adsorbate-free Ta (110) facet, surface Ta atom (bonded to H and 10 Ta, and to C and Ga of the adsorbate; 0.1 Å above the adsorbate-free surface's top heavy atom) beside reacted GaEt3 (split into C2H5Ga (on Ta), C2H5 (on Ta), C2H4 (on Ta) and H (on Ta)), adsorbed at an areal density of 0.81/nm² by RPBE ΔSCF on r2SCAN+rVV10 geometries (remark: its lab check passed, but had no case like this; other products may be lower) -> Ta 4f7/2 binding energy (referenced to the Fermi level, calibrated to one measured line) 22.07 eV, XPS chemical shift of Ta 4f7/2 from the substrate component 0.50 eV
bare, distorted (100) surface of cubic TaN, surface Ta atom (bonded to 5 N, and to 2 C of the adsorbate; 0.6 Å below the adsorbate-free surface's top heavy atom; one of 2 alike) beside intact adsorbed benzene, adsorbed at an areal density of 0.65/nm² by PBEsol ΔSCF on r2SCAN+rVV10 geometries (remark: its lab check passed, but had no case like this; the thin slab distorts; the surface is metastable, as it has a lower form; the slab is probably too thin, so it may be 0.4 eV off; its calibration, in a metal, may not carry over) -> Ta 4f7/2 binding energy (referenced to the Fermi level, calibrated to one measured line) 23.75 eV